First-principles data

revTPSS predicts that GaZnHgAs2 in P2/m has a density of states within about 0.2 eV of the Fermi level of 0.350 states/eV per atom.
PBEsol predicts that hexagonal MnNiGe in P63/mmc has a density of states within about 0.2 eV of the Fermi level of 0.720 states/eV per atom, a spin polarisation near the Fermi level of -18.32 % and a largest spin moment on one atom of 2.856 μB.
LDA+U predicts that MnCoCu2O4 in I-4m2 has a density of states within about 0.2 eV of the Fermi level of 0.538 states/eV per atom, a spin polarisation near the Fermi level of -36.31 % and a largest spin moment on one atom of 3.958 μB.
LAK gives kotulskite (PdTe) in P6_3/mmc a density of states within about 0.2 eV of the Fermi level of 0.507 states/eV per atom and a mean Fermi velocity of 5.660 10⁵ m/s.
LDA gives SnAg2Au3 in C2/m (+1.2% (001) biaxial strain) a density of states within about 0.2 eV of the Fermi level of 0.247 states/eV per atom and a mean in-plane stress, positive in tension of 2.542 GPa.
PBEsol predicts that In3Au in Immm (constrained to the CuIn3 lattice) has a density of states within about 0.2 eV of the Fermi level of 0.358 states/eV per atom.
TPSS predicts that TiWO4 in Cmmm (-1% (100) biaxial strain) has a density of states within about 0.2 eV of the Fermi level of 0.577 states/eV per atom.
LAK predicts that Zr2Hf3C2N3 in Cm (+3% (100) biaxial strain) has a density of states within about 0.2 eV of the Fermi level of 0.241 states/eV per atom.